HSE06 hybrid DFT predicts that Al2Cu2NiRhHf2 (space group P-4m2) has a DOS near E_F (about ±0.4 eV) of 0.404 states/eV per atom.

PBEsol+DMFT predicts that Co_As⁰ (site 2 of 3) in PtCo3La2As4 (space group P-4m2) (supercell of 30 atoms) has a largest paramagnetic-state d-shell local moment at long times of 1.368 Bohr magnetons and a largest instantaneous d-electron local moment of 1.746 Bohr magnetons.

HSE06 hybrid DFT gives V_Cu⁰ in Sn2CuSeS3 (space group R-3m) (supercell of 28 atoms) a DOS near E_F (about ±0.4 eV) of 0.262 states/eV per atom.

r2SCAN meta-GGA predicts that V_Zr⁰ (3-fold site) in GaZr4N3 (space group P63/mmc) (supercell of 48 atoms) has an average nearest-neighbor outward relaxation at the defect site of 0.085 angstrom and a largest atomic shift in the host crystal of 0.095 angstrom.

r2SCAN meta-GGA predicts that Cu2Au13 (space group P-1) has a calculated energy band gap of 0.00 eV.

DFT (PBEsol) predicts that the (100) surface of Ni6SnSe2 (space group I4mm) (5.5 Å film) has a WF of 4.70 eV.

MACE-MPA-0 (machine-learned potential) gives Zr2Te3Se (space group Cm) a bulk modulus B of 45 GPa.

r2SCAN meta-GGA gives V_Ga⁰ in Ga2Au8Mg (space group P-1) (supercell of 33 atoms) a DOS near E_F (about ±0.4 eV) of 0.248 states/eV per atom.

r2SCAN meta-GGA gives P_S (site 1 of 6) in Cd5PbS6 (space group Pm) (site fraction 1/12) a lattice parameter a of 7.326 angstrom, a lattice constant b of 4.224 angstrom, a cell parameter along the c axis of 10.39 angstrom, an average bond length at the dopant site (4 nearest neighbors) of 2.478 angstrom and a ΔV_atom/V_atom of 1.535 %.

DFT-LDA predicts that the (101) surface of BaMn2C2 (space group I4/mmm) (10.2 Å film) (remark: doubtful: it includes the strain energy of another functional's geometry) has a surface energy γ of 2.01 J m-2.

DFT (PBEsol) gives the (010) surface of PdAu6In2 (space group C2/m) (6.2 Å film) a calculated energy band gap of 0.00 eV.

DFT-LDA gives Ba3Ga4Si2 (space group C2/m) a DOS near E_F (about ±0.2 eV) of 0.502 states/eV per atom.

r2SCAN meta-GGA predicts that Zn6TiMg (space group P4/mmm) has a DOS near E_F (about ±0.4 eV) of 0.517 states/eV per atom.

HISS predicts that Zn2Ca2SiGe (space group P-6m2) (remark: doubtful: the average over energy may be far from the value at the Fermi level itself, and can even change the other way) has a DOS near E_F (about ±0.4 eV) of 0.159 states/eV per atom.

TM predicts that a (10-10)-oriented film of Zn2Cd3MgS6 (approximately 12 Å in thickness, {11-20}-oriented in the parent hexagonal frame, oxygen in place of the outermost sulfur) has an ionisation energy of 5.94 eV.

DFT (PBEsol) gives Al2CuNi (space group Fm-3m) a lattice parameter a of 5.804 angstrom.

DFT (PBEsol) predicts that LiAlSe2 (space group I-42d) has a formation energy of -1.05 eV per atom.

DFT (PBEsol) predicts that ZrHfBa2O6 (space group Fm-3m) has a calculated energy band gap of 3.34 eV.

HISS predicts that Hg substituting for Zn (site 2 of 4) in 8H-ZnS (space group P63mc) (3.12% Hg) has a calculated maximum bandgap in the neighbourhood of the Fermi energy of 3.659 eV and a calculated gap between the highest occupied and lowest unoccupied levels of 3.659 eV. When undoped ZnS (8H, P63mc) is measured, the band gap is 3.83 eV.

r2SCAN meta-GGA gives V_Zr⁰ (site 1 of 2) in Zr3Hf4C7 (space group R-3m) (supercell of 42 atoms) a DOS near E_F (about ±0.4 eV) of 0.261 states/eV per atom.

DFT (PBEsol) gives a neutral Ti-on-Si antisite (next to 2 Si, 4 Ta and 2 V) in TiTa2VSi8 (space group C2) (36-atom cell, from the pure elements) a formation energy E_f of -0.04 eV.

DD-RSH-CAM gives V_Sc⁰ in IrSc3O6 (space group R-3) (supercell of 40 atoms) a calculated gap between the highest occupied and lowest unoccupied levels of 2.413 eV, a total magnetic moment per cell of 3 Bohr magnetons and a maximum local spin moment of 0.748 Bohr magnetons.

DFT (PBEsol) predicts that Ru4MoHf5 (space group P4/mmm) has a softest optical mode frequency at q = 0 (negative if unstable) of 49.03 cm-1.

r2SCAN meta-GGA gives Ag4TeSe3S2 (space group Cm) a V/N of 24.4 Å³/atom.

r2SCAN meta-GGA predicts that a neutral Zn vacancy (site 2 of 3) in Zr4NbZn5 (space group P4/mmm) (40-atom cell) has an average nearest-neighbor outward relaxation at the defect site of -0.049 angstrom and a largest atomic shift in the host crystal of 0.159 angstrom.

HSE06 hybrid DFT predicts that a neutral N interstitial in SrMg2Zn2 (space group I4/mmm) (25-atom cell) has a DOS near E_F (about ±0.4 eV) of 0.486 states/eV per atom.

DFT-LDA gives Fe2CaSi2 (space group I4/mmm) a DOS near E_F (about ±0.4 eV) of 0.911 states/eV per atom, a spin polarisation in the vicinity of the Fermi level of -46.09 % and a maximum local spin moment of 1.276 Bohr magnetons.

r2SCAN+D4 gives Si_P (10-fold site) in Cu2RbCs3P2 (space group Pm) (site fraction 1/8) a calculated maximum bandgap in the neighbourhood of the Fermi energy of 0.417 eV and a calculated gap between the highest occupied and lowest unoccupied levels of 0.417 eV.

r2SCAN+rVV10 gives a two-dimensional crystal of ZnS2C2O6F6 (space group R-3) (2L) an EA of 1.47 eV.

HSE12 predicts that Ni_Pt⁰ in Al4Ni3Pt (space group I4/mmm) (supercell of 32 atoms) has a DOS near E_F (about ±0.4 eV) of 0.270 states/eV per atom.

rev-vdW-DF2 predicts that Na4KCs3Se2Te2 (space group I4mm) (remark: doubtful: it includes the strain energy of another functional's geometry) has an alloy formation enthalpy from the P4mm parent compounds K2Na2SeTe and Cs2Na2SeTe of 5.422 meV/atom.

r2SCAN+rVV10 gives the (110) surface of Pb2Ti3O8 (space group C2/m) (10.6 Å film) a surface energy γ of 0.76 J m-2.